First-principles data

Formula & Symmetry & Case & Theory & Remark & Average Ga-site bond length (first coordination sphere) [Å] \\
\hline
C2H16Ga9N & P21 & - & rVV10 & - & 1.625 \\
ordered Ga₁.₅Al₀.₅NAs & P3m1 & same cell size and shape as In₃AlN₂As₂ & r²SCAN & doubtful: the result may have an error that comes from the set-up or the analysis & 2.320 \\
Ga₅N₂As₂Sb & Cm & - & r²SCAN & - & 2.194 \\
Ag₂AuGa₄ & C2/m & - & GGA-PBEsol & - & 2.789 \\
Ga₆S₂Se₂Te₅ & C2/m & - & r2SCAN+D3(BJ) & - & 2.761 \\
Y₄Ga₅Ge & C2/m & - & r²SCAN & - & 2.900 \\
Ga₄PAsBiSb & Pm & - & r²SCAN & - & 2.550 \\